DFT results

With GGA-PBEsol, we obtain for ScInN2 (P4/mmm) (+2.4% uniaxial strain along [110]) an energy relative to the unstrained cell of 5.218 meV/atom and a uniaxial stress, positive in tension of 5.640 GPa.

Calculations on Nb6W (Fmmm) (uniaxially strained by -2.4% along [100]) with GFN1-xTB (tight binding) yield an energy relative to the unstrained cell of 3.512 meV/atom and a uniaxial stress, positive in tension of -2.727 GPa.

Calculations on YSc6AlN8 (C2/m) (+0.8% uniaxial strain along [001]) with GGA-PBE yield an energy relative to the unstrained cell of 0.649 meV/atom and a uniaxial stress, positive in tension of 2.348 GPa.

With GGA-PBE, we obtain for SnTi2Pb3O9 (Pm) (uniaxially strained by -0.8% along [010]) an energy relative to the unstrained cell of 0.314 meV/atom and a uniaxial stress, positive in tension of -0.869 GPa.

With PET-OMAD-S (machine-learned potential), we obtain for PbBe2Ge2 (P4/nmm) (+4.5% uniaxial strain along [100]) an energy relative to the unstrained cell of 5.714 meV/atom and a uniaxial stress, positive in tension of 2.418 GPa.

With PET-OMat-S (machine-learned potential), we obtain for ordered MgSn0.5Ge0.5O3 (Cm) ((100)-plane biaxial strain: -1.5%) an energy relative to the unstrained cell of 3.405 meV/atom and a mean in-plane stress, positive in tension of -3.068 GPa.

Calculations on CuAgCo (P3m1) (-4.5% equibiaxial strain in (0001), other strain components zero) with MACE-MPA-0 (machine-learned potential) yield an energy relative to the unstrained cell of 70.06 meV/atom and a mean in-plane stress, positive in tension of -20.84 GPa.

Calculations on AlTlNi6N2 (P4/mmm) ((001)-plane biaxial strain: +1.5%) with MACE-MPA-0 (machine-learned potential) yield an energy relative to the unstrained cell of 3.792 meV/atom and a mean in-plane stress, positive in tension of 3.490 GPa.

Calculations on Pb2CdSeTe2 (I4mm) (+1% biaxial strain in the (001) plane) with PET-MAD-S 1.6 (machine-learned potential) yield an energy relative to the unstrained cell of 1.909 meV/atom and a mean in-plane stress, positive in tension of 0.945 GPa.

With GGA-PBEsol, we obtain for In2Al2PAs3 (Cm) (-0.8% uniaxial strain along [010]) an energy relative to the unstrained cell of 0.464 meV/atom and a uniaxial stress, positive in tension of -0.744 GPa.

Calculations on δ-tungsten mononitride (P-6m2) (uniaxially strained by +3.6% along [1-100]) with r²SCAN (remark: doubtful) yield an energy relative to the unstrained cell of 21.91 meV/atom.

Calculations on PdRuMn6 (P-6m2) ((0001)-plane biaxial strain: +1.5%) with MACE-MPA-0 (machine-learned potential) yield an energy relative to the unstrained cell of 4.008 meV/atom and a mean in-plane stress, positive in tension of 3.276 GPa.

With GGA-PBEsol, we obtain for FeB-type manganese monoboride (Pnma) ((001)-plane biaxial strain: +3%) (remark: doubtful) an energy relative to the unstrained cell of 24.61 meV/atom.

With PBE+D3(BJ), we obtain for Mo3NbS8 (Imm2) ((010)-plane biaxial strain: +1.6%) an energy relative to the unstrained cell of 7.305 meV/atom and a mean in-plane stress, positive in tension of 4.048 GPa.

With MACE-MPA-0 (machine-learned potential), we obtain for TiTaO4 (I-4m2) (+2% uniaxial strain along [100]) an energy relative to the unstrained cell of 0.950 meV/atom and a uniaxial stress, positive in tension of 1.774 GPa.

Calculations on stannite-type SnHgCu2Se4 (uniaxially strained by +3% along [001]) with GGA-PBEsol yield an energy relative to the unstrained cell of 2.207 meV/atom.